Computed values

| Crystal | Space group | Method | Result |
|---|---|---|---|
| Y-Rh-Cu compound Y5Rh4Cu | P4/mmm, No. 123 | r2SCAN | elastic modulus c11 148 GPa; elastic modulus c12 96.5 GPa; elastic modulus c13 71.2 GPa; elastic modulus c33 169 GPa; elastic modulus c44 37.3 GPa; elastic modulus c66 34.3 GPa |
| germanium(IV) sulfate (Ge(SO4)2) | C2/c, No. 15 | r2SCAN+rVV10 | elastic modulus c11 58.6 GPa; elastic modulus c12 11.1 GPa; elastic modulus c13 27.3 GPa; elastic modulus c22 21.1 GPa; elastic modulus c23 4.7 GPa; elastic modulus c33 74.1 GPa |
| BiMg2O4 | C2/m | r2SCAN | elastic modulus c46 24.3 GPa |
| C9H16ClCuNO8 | P-1 | r2SCAN+rVV10 | elastic modulus c24 -4.3 GPa; elastic modulus c25 -0.6 GPa; elastic modulus c26 -0.6 GPa; elastic modulus c34 -2.3 GPa; elastic modulus c35 1.1 GPa; elastic modulus c36 3.3 GPa |
| Ru2Pt3 | R-3m | r2SCAN | elastic modulus c11 527 GPa; elastic modulus c12 209 GPa; elastic modulus c13 174 GPa; elastic modulus c33 446 GPa; elastic modulus c44 61.1 GPa; elastic modulus c14 -14.8 GPa |
| Hf-Zr-Zn compound HfZrZn | Fmmm, No. 69 | r2SCAN | elastic modulus c11 161 GPa; elastic modulus c12 85.4 GPa; elastic modulus c13 85.9 GPa; elastic modulus c22 183 GPa; elastic modulus c23 56.7 GPa; elastic modulus c33 199 GPa |
| caesium hydrogen sulfate (CsHSO4) | P21/m, No. 11 | r2SCAN | elastic modulus c11 28.0 GPa; elastic modulus c12 16.8 GPa; elastic modulus c13 10.8 GPa; elastic modulus c22 29.3 GPa; elastic modulus c23 15.8 GPa; elastic modulus c33 28.9 GPa |
| MgGa6Al5 | C2/m | r2SCAN | elastic modulus c11 85.7 GPa; elastic modulus c12 55.3 GPa; elastic modulus c13 60.2 GPa; elastic modulus c22 89.7 GPa; elastic modulus c23 62.4 GPa; elastic modulus c33 85.8 GPa |
| ZnTiTeO6 | P-31c, No. 163 | r2SCAN | elastic modulus c11 293 GPa; elastic modulus c12 154 GPa; elastic modulus c13 75.4 GPa; elastic modulus c33 180 GPa; elastic modulus c44 39.0 GPa; elastic modulus c15 -13.3 GPa |
| Cu3GeO4 | Cm, No. 8 | r2SCAN | elastic modulus c44 31.7 GPa; elastic modulus c55 42.0 GPa; elastic modulus c66 18.9 GPa; elastic modulus c15 -21.3 GPa; elastic modulus c25 -14.2 GPa; elastic modulus c35 -31.9 GPa |
| Ta3GeN | Cmcm, No. 63 | r2SCAN | elastic modulus c11 349 GPa; elastic modulus c12 174 GPa; elastic modulus c13 204 GPa; elastic modulus c22 336 GPa; elastic modulus c23 187 GPa; elastic modulus c33 459 GPa |
| Ti2Ga3 | P4/m | r2SCAN | elastic modulus c16 -1.2 GPa |